DFT results

Hf2ZrAl in P4/mmm, neutral Hf_Zr defect, 32-atom simulation cell
functional: optPBE-vdW
mean density of states in a window of roughly ±0.4 eV centred on EF: 0.817 states/eV per atom

CaHfIr in P4/nmm
functional: HSE03
mean density of states in a window of roughly ±0.4 eV centred on EF: 0.803 states/eV per atom

TiVCrMn in P4mm, W_Mn defect, 1 in every 8 substituted
functional: r2SCAN+rVV10
mean density of states in a window of roughly ±0.4 eV centred on EF: 1.119 states/eV per atom

Ca2Au3Sn2 in C2/m
functional: GGA-PBEsol
mean density of states in a window of roughly ±0.4 eV centred on EF: 0.323 states/eV per atom

alpha-tin in Fd-3m
functional: OFR2
mean density of states in a window of roughly ±0.4 eV centred on EF: 0.066 states/eV per atom

ZrTaC2 in C2/m, neutral Zr vacancy, 32-atom cell
functional: GGA-PBEsol
mean density of states in a window of roughly ±0.4 eV centred on EF: 0.236 states/eV per atom

Au7Al3 in P63mc, In substituting for Al, 1 in 12
functional: DFT-LDA
mean density of states in a window of roughly ±0.4 eV centred on EF: 0.281 states/eV per atom

HfWAg in P4/nmm
functional: r²SCAN
mean density of states in a window of roughly ±0.4 eV centred on EF: 0.434 states/eV per atom

Y2Ni6AlTl3 in C2/m
functional: TM
mean density of states in a window of roughly ±0.4 eV centred on EF: 0.871 states/eV per atom

Yb2CdS4 in I41/amd, Ag substituting for Cd, 1 in 4
functional: r²SCAN
mean density of states in a window of roughly ±0.4 eV centred on EF: 2.997 states/eV per atom

Ba3Sc2O7 in I4/mmm, neutral Li_i defect, 60-atom simulation cell
functional: HSE
remark: doubtful: a missing or small moment may come from starting with too little spin, or none
mean density of states in a window of roughly ±0.4 eV centred on EF: 0.724 states/eV per atom

Ca5Si2Bi in Fmmm, neutral Va_Ca defect (9-fold site), 32-atom simulation cell
functional: r²SCAN
mean density of states in a window of roughly ±0.4 eV centred on EF: 0.245 states/eV per atom